DFT results

According to DFT (r2SCAN), a Zn atom (bonded to 4 O; 3.55 Å from the defect) at interstitial H (charge +1; as a hydroxyl; nearest metals Zn at 2.4 Å, Zn at 2.5 Å, Zn at 2.6 Å, In at 2.7 Å and Zn at 2.9 Å) in InGaZnO4 with an amorphous structure (remark: not checked against measurements; a learned potential made the glass; includes a lasting rearrangement of the glass; without the cell's charged background, about 0.2 eV higher per unit of positive charge; with the core hole its sign may differ) has an initial-state Zn 1s core-level binding energy shift relative to the Zn average in the defect-free film of -0.20 eV and an initial-state chemical shift of the Zn 1s XPS binding energy from the same atom's defect-free value of -0.01 eV.